gaseous Zn(NMe2)(OH) by PBE0-D3(BJ) -> central-atom-to-ligand Zn-N distance 1.787 Å, central-atom-to-ligand Zn-O distance 1.759 Å, IAO atomic charge at the Zn center 1.38 e, central-atom Zn charge from Bader charge analysis 1.14 e
ferroelectric orthorhombic hafnium oxide, carbon replacing oxygen complexed with titanium replacing hafnium, in its lowest form at each charge by r2SCAN (remark: not checked against measurements) -> relaxation volume ΔV_rel of the -2 charge state, Fermi energy at the valence band edge 4.3 Å³, Ω_rel for q = -2 with E_F at the conduction-band minimum 0.7 Å³, dE_f/dε_∥ ((001) biaxial strain, tension positive, charge state -2, E_F = E_VBM) -49 meV/%, strain sensitivity of the charged-state formation energy at the VBM, q = -2, uniaxial tensile stress along [100], signed per unit tensile strain 14 meV/%